Calculated properties

Crystal & System & Functional & Remark & Result \\
\hline
gaseous V(NHMe)4 & name: tetrakis(methylamido)vanadium & ωB97M-V//ωB97X-D3(BJ) & not checked against measurements & vertical ionisation energy (VIE) 7.15 eV; adiabatic IP 6.42 eV; adiabatic electron affinity E$_{ea}$ 0.61 eV \\
gaseous LaH(OEt)2 & name: diethoxohydridolanthanum & PBE0-D3(BJ)//ωB97X-D3(BJ) & not checked against measurements & vertical ionisation energy (VIE) 7.94 eV; adiabatic ionization potential with rearrangement of the cation 6.69 eV; electron affinity (vertical) 0.53 eV; adiabatic electron affinity E$_{ea}$ 0.58 eV; vertical detachment energy (VDE) of the anion 0.69 eV \\
gaseous Co(vtms)(CO)2(NO) & name: dicarbonyl(nitrosyl)(vinyltrimethylsilane)cobalt & PBE0-D3(BJ)//ωB97X-D3(BJ) & not checked against measurements & vertical ionisation energy (VIE) 7.68 eV; adiabatic IP 7.12 eV; adiabatic electron affinity E$_{ea}$ 1.17 eV; vertical detachment energy (VDE) of the anion 1.94 eV \\
gaseous ScEt2(OH) & name: diethyl(hydroxo)scandium & ωB97M-V//ωB97X-D3(BJ) & not checked against measurements & vertical ionisation energy (VIE) 8.07 eV; adiabatic IP 7.31 eV; adiabatic EA with rearrangement of the anion 0.24 eV; vertical detachment energy (VDE) of the structurally rearranged anion 0.63 eV \\
gaseous Co(CF3)(CO)4 & name: tetracarbonyl(trifluoromethyl)cobalt & r2SCAN-D4//ωB97X-D3(BJ) & not checked against measurements; the double hybrid and the other functionals disagree & vertical ionisation energy (VIE) 9.23 eV; adiabatic IP 8.69 eV; electron affinity (vertical) 0.48 eV; adiabatic electron affinity E$_{ea}$ 1.49 eV; vertical detachment energy (VDE) of the anion 2.54 eV \\
gaseous YCl2(NiPr2) & name: dichloro(diisopropylamido)yttrium & ωB97M-V//ωB97X-D3(BJ) & not checked against measurements & vertical ionisation energy (VIE) 7.97 eV; adiabatic IP 7.51 eV; adiabatic EA with rearrangement of the anion 0.79 eV; vertical detachment energy (VDE) of the structurally rearranged anion 1.14 eV \\
gaseous MgCp(NEt2) & name: (cyclopentadienyl)(diethylamido)magnesium & B2GP-PLYP-D3(BJ)//ωB97X-D3(BJ) & not checked against measurements & vertical ionisation energy (VIE) 7.01 eV; adiabatic IP 6.76 eV \\
gaseous Pd(OH)(Me-amd) & name: (N,N'-dimethylacetamidinato)(hydroxo)palladium & B2GP-PLYP-D3(BJ)//ωB97X-D3(BJ) & not checked against measurements; spin-contaminated & vertical ionisation energy (VIE) 8.17 eV \\
gaseous CoCp(CO)(SMe2) & name: carbonyl(cyclopentadienyl)(dimethyl sulfide)cobalt & ωB97M-V//ωB97X-D3(BJ) & not checked against measurements; the double hybrid and the other functionals disagree; a ground state's spin is unsure & vertical ionisation energy (VIE) 6.14 eV; adiabatic IP 5.77 eV \\
gaseous NbO(OH)(OiPr)2 & name: hydroxodiisopropoxooxoniobium & ωB97M-V//ωB97X-D3(BJ) & not checked against measurements & vertical ionisation energy (VIE) 10.07 eV; adiabatic IP 9.32 eV; adiabatic electron affinity E$_{ea}$ 0.06 eV; vertical detachment energy (VDE) of the anion 1.16 eV \\
gaseous WCl4(OiPr)2 & name: tetrachlorodiisopropoxotungsten & B2GP-PLYP-D3(BJ)//ωB97X-D3(BJ) & not checked against measurements & vertical ionisation energy (VIE) 10.11 eV; electron affinity (vertical) 2.86 eV; adiabatic electron affinity E$_{ea}$ 3.15 eV; vertical detachment energy (VDE) of the anion 3.27 eV \\